DFT results

We ran HSE06-D3(BJ) on r2SCAN+rVV10 geometries on a bilayer of GaSe-type Ga2SSe (S-Ga-Ga-Se from the bottom) on GaS in AbbA CbbC stacking (sites lettered from the bottom, anions in capitals, strained to a common lattice) (remark: not checked against measurements; sensitive to the layer spacing, which this method didn't relax) and found that its relative energy with respect to AbbA BaaB stacking is -2.05 meV per unit cell.